First-principles data

When bulk AlAs (zincblende, F-43m) is measured, the band gap is 2.15 eV (300 K, indirect, excitonic gap, photoluminescence). r2SCAN+D3(BJ) gives the (110) surface of zinc-blende AlAs [F-43m] (14.1 Å film) a theoretical band gap of 1.2 eV.